Computed values

According to DFT-PBEsol, the band of the bend of OH bonded to Mo (mixed with the torsion of OH bonded to Mo; one mode per cell) at the reacting site after the step O-MoO2Cl* + H2O → O-MoO2(OH)* + HCl (earlier: MoO2Cl2 binds at O-H and loses Cl as HCl) on amorphous InGaZnO4 with 6.9 OH per nm² (1.2 nm² cell) (remark: not checked against measurements; one small patch, and a learned potential made the glass; the product may have lower forms) has an infrared intensity (per cell, field normal to the surface) of 0.9 km/mol.
At the DFT-PBEsol level, the band of the Hf-O stretch of O bonded to C and Hf (mixed with the skeletal bend at O bonded to C and Hf; rock of CH3 bonded to C; the higher in wavenumber of 2 such; one mode per cell) at the reacting site after the step O-H* + Hf(OEt)4 → O-Hf(OEt)3* + EtOH on α-cristobalite SiO2(101) slab bearing 4.9 single silanols (≡Si-OH) per square nanometer of surface (1.6 nm² cell) (remark: not checked against measurements; the product may have lower forms; rough, from few k-points) shows an infrared intensity (per cell, summed over both in-plane directions) of 130 km/mol.